Compound & Symmetry & Theory & Result \\
\hline
tetragonal CuBi$_{2}$AgO$_{2}$S$_{2}$ & P$\bar{4}$m2 & r2SCAN & closest Bi–O contact distance 2.32 Å; closest Ag–S contact distance 2.56 Å; closest Cu–S contact distance 2.56 Å \\
hexagonal In$_{3}$PtSc$_{8}$ & P6$_{3}$mc & r2SCAN & ΔE$_{f}$ -0.6 eV atom⁻¹ \\
monoclinic GaCd$_{2}$AgSe$_{2}$S$_{2}$ & Cm & r²SCAN+rVV10 & dE_g/dP 27.7 meV/GPa; calculated slope of E$_{g}$ versus the natural logarithm of volume -1.43 eV; calculated V(∂E$_{g}$^dir/∂V) -1.43 eV; B 51.8 GPa \\
orthorhombic AgPd$_{3}$ & Imm2 & r2SCAN & plasma energy 5.00 eV; root mean square (RMS) electron velocity on the Fermi surface 3.75 ×10⁵ m/s; bulk resistivity × electron mean free path 9.18 ×10⁻¹⁶ Ω m²; lowest free-carrier plasma energy 4.61 eV; largest intraband plasma frequency 5.65 eV; ρλ product along the best axis 7.07 ×10⁻¹⁶ Ω m² \\
trigonal Zn$_{2}$Ni$_{2}$Ca$_{3}$P$_{4}$ & P$\bar{3}$m1 & r2SCAN & magnetization 0.032 T; spin polarization at the Fermi level -38 % \\
ReO3-type uranium(VI) oxide & - & r2SCAN & bulk-to-shear modulus ratio 2.46; longitudinal sound velocity 6.11 km/s; transverse elastic wave velocity v$_{t}$ 3.14 km/s; average speed of sound 3.51 km/s; Debye temperature (Θ$_{D}$) 401 K; κ$_{ph}$,min 1.0 W m⁻¹ K⁻¹ \\
TlAg2AuBr6 & P1 & r²SCAN+rVV10 & volume 30 Å³/atom \\
trigonal PtFe$_{8}$Nb$_{3}$ & P3m1 & r2SCAN & calculated energy gap 0.0 eV \\